Computed values

With PBEsol+U, we obtain for U₄Te₃O₄ (I4/mmm) (+4.5% uniaxial strain along [001]) a largest atomic spin magnetic moment of 2.512 Bohr magnetons.

With WC, we obtain for HgZr2Mo (P4/mmm) (on the lattice of MgZr2Mo) a mean density of states in a window of roughly ±0.2 eV centred on EF of 0.840 states/eV per atom and a Fermi velocity averaged over the Fermi surface of 3.628 10⁵ m/s.

With DFT-PBEsol, we obtain for Cs₄Au₂PAs (Amm2) a me* of 0.38 m0.

With DFT-r2SCAN, we obtain for Cd₂SeTe (P3m1) (+2% biaxial strain in the (11-20) plane) a strain energy per atom of 4.888 meV/atom and a half-trace of the in-plane stress tensor (compression negative) of 1.344 GPa.